HSE gives rhombohedral CoCaF₆ (#148) a high-frequency dielectric constant of 2.48, a refr. index of 1.58, a birefringence magnitude of 0.012, a reflectance in the transparent region below the gap of 0.050 and an electronic contribution to the polarizability of 8.28 Å³ per formula unit.

HSE predicts that Ca2Mg2As2O (I4/mmm) has a high-frequency dielectric constant of 7.35, a refr. index of 2.71, a birefringence magnitude of 0.046, a reflectance in the transparent region below the gap of 0.213 and an electronic contribution to the polarizability of 21.5 Å³ per formula unit.